First-principles data

1. Si, interstitial Mn paired with a substitutional Au dopant, charge state -1, total spin 5/2, approximate point group C3v: DD-PBE0 on HSE06 geometries (remark: sensitive to the k-mesh) total net spin on gold atoms 0.07 electrons, total net spin on manganese atoms 3.76 electrons, total net spin on silicon atoms 1.17 electrons